Simulation summary

HSE gives CsAuO2 (Cmcm, no. 63) a computed least direct gap of 3.64 eV.